{"compound": "PtAl", "space_group": "P4/mmm", "method": "PBE", "electronic DOS in a window of about ±0.4 eV centered on the Fermi energy [states/eV per atom]": 0.342}
{"compound": "WGeSi", "space_group": "Pm", "system": "biaxial ε∥ = +2%, (001) plane", "method": "PBE", "electronic DOS in a window of about ±0.4 eV centered on the Fermi energy [states/eV per atom]": 0.229, "strain energy per atom [meV per atom]": 16.14, "avg. in-plane stress (+ = tension) [GPa]": 8.621}
{"compound": "Si7C", "space_group": "C2/m", "system": "+2.25% biaxial strain in the (001) plane", "method": "PBEsol", "electronic DOS in a window of about ±0.4 eV centered on the Fermi energy [states/eV per atom]": 0.104, "strain energy per atom [meV per atom]": 11.76, "avg. in-plane stress (+ = tension) [GPa]": 4.738}
{"compound": "CoPdNi2Si8", "space_group": "Cm", "system": "biaxial ε∥ = +0.8%, (001) plane", "method": "rev-vdW-DF2", "electronic DOS in a window of about ±0.4 eV centered on the Fermi energy [states/eV per atom]": 0.220}
{"compound": "ZrNbCN", "space_group": "P4/mmm", "system": "67% unlike-species pairs, P4/mmm ordering", "method": "r2SCAN+D3(BJ)-ATM", "electronic DOS in a window of about ±0.4 eV centered on the Fermi energy [states/eV per atom]": 0.354, "total energy minus that of the P4mm configuration in which 17% of pairs are unlike [meV per atom]": 30.21}
{"compound": "FePt3", "space_group": "P4/mmm", "system": "biaxial ε∥ = +1.5%, (001) plane", "measured": "unstrained FePt3 (Pm-3m): ordered moment 3.3 μB (for Fe)", "method": "LAK", "electronic DOS in a window of about ±0.4 eV centered on the Fermi energy [states/eV per atom]": 0.644, "largest atomic spin magnetic moment [μB]": 3.629}
{"compound": "Hf3ZrMoWN6", "space_group": "R3", "system": "+2.4% biaxial strain in (0001), no Poisson relaxation", "method": "r2SCAN", "electronic DOS in a window of about ±0.4 eV centered on the Fermi energy [states/eV per atom]": 0.432, "strain energy per atom [meV per atom]": 23.36, "avg. in-plane stress (+ = tension) [GPa]": 12.87}
{"compound": "HfZr4Ti3Si8", "space_group": "Pm", "system": "biaxial ε∥ = -1.5%, (001) plane", "method": "WC", "electronic DOS in a window of about ±0.4 eV centered on the Fermi energy [states/eV per atom]": 0.350}
{"compound": "Ge2GaSb3Se8", "space_group": "C222", "method": "SCAN", "electronic DOS in a window of about ±0.4 eV centered on the Fermi energy [states/eV per atom]": 0.306}
{"compound": "MgCu2O3", "space_group": "Pmmn", "system": "biaxial ε∥ = -1.5%, (001) plane", "method": "PBE", "electronic DOS in a window of about ±0.4 eV centered on the Fermi energy [states/eV per atom]": 0.350}
{"compound": "HfNbTi2O8", "space_group": "Cmm2", "method": "optB88-vdW", "remark": "doubtful", "electronic DOS in a window of about ±0.4 eV centered on the Fermi energy [states/eV per atom]": 0.343, "spin polarisation in the vicinity of the Fermi level [%]": 40.58}
{"compound": "HfTi4Se10", "space_group": "P-3m1", "system": "at 1.5 GPa", "method": "LDA (VWN)", "electronic DOS in a window of about ±0.4 eV centered on the Fermi energy [states/eV per atom]": 0.316}